| compound | space group | functional | absorption of a small sphere in water (400 to 700 nm) [μm²/μm³] | absorption of a small sphere in water (700 to 1350 nm) [μm²/μm³] |
|---|---|---|---|---|
| MnPd$_2$Au | P4/mmm, #123 | r²SCAN | 13 | 6.3 |
| ZrPdIn$_5$ | P4/mmm, #123 | r²SCAN | 13 | 4.8 |
| Nb2NiB2 | Cmmm | r²SCAN | 11 | 5.2 |
| MgRu6As4 | P-6m2 | r²SCAN | 14 | 4.6 |
| β-LiPb | - | r²SCAN | 6.4 | 0.36 |
| La$_2$Pd$_4$Sb$_3$P | P$\bar{4}$m2, #115 | r²SCAN | 18 | 8.1 |
| Ba$_2$Au$_2$Zn$_3$ | C2/m, #12 | r²SCAN | 20 | 5.7 |
| MgInGa2 | P4/mmm | r²SCAN | 4.5 | 0.93 |
| Li4SrIn8 | I4/mmm | r²SCAN | 11 | 3.0 |
| Ca$_3$Zn | Pnma, #62 | r²SCAN | 70 | 4.9 |
| Ca2YCu4Ge4 | Immm | r²SCAN | 16 | 8.4 |
| Ta$_2$MoCo$_9$ | P4/mmm, #123 | r²SCAN | 6.6 | 2.1 |
| Sc$_2$IrGe$_2$ | P4/mbm, #127 | r²SCAN | 11 | 6.1 |
| Sr$_2$Ni$_3$ZnAs$_4$ | P$\bar{4}$m2, #115 | r²SCAN | 18 | 11 |
| V2CS2 | R-3m | r2SCAN+rVV10 | 11 | 5.7 |
| SrMg4Cu2 | P42/mnm | r²SCAN | 17 | 3.2 |
| La3Cu2Al4 | C2/m | r²SCAN | 18 | 5.3 |
| ScNi$_9$Al$_2$ | P4/mmm, #123 | r²SCAN | 15 | 3.3 |
| YCuP$_2$ | Fmm2, #42 | r²SCAN | 10 | 5.2 |
| Sc$_5$RuPt$_4$ | P4/mmm, #123 | r²SCAN | 27 | 4.9 |
| Ca$_3$Pt$_2$In | Immm, #71 | r²SCAN | 23 | 9.1 |
| CaNi$_2$SiP | I4mm, #107 | r²SCAN | 20 | 8.4 |
| BaLaAuSi$_3$ | Fmmm, #69 | r²SCAN | 13 | 6.2 |
| ordered AgGa$_{0.5}$Al$_{0.5}$ | C2/c, #15 | r²SCAN | 8.7 | 3.0 |